Computed values

According to HSE06, InGeTe₂ (space group R-3m) (+1% [1-100] uniaxial strain) has a calculated energy band gap of 0.00 eV. According to PET-OMat-S (machine-learned potential), YPtAuAg (space group I-4m2) has an E_form of -0.67 eV per atom. According to AM05, Sc₃Ag₂Zn (space group P4/mmm) has a density of states within about 0.2 eV of the Fermi energy of 0.882 states/eV per atom. At the HSE06+D3(BJ) level, HfTaSe2Te2 (space group P2/m) shows an E_form of -0.93 eV per atom.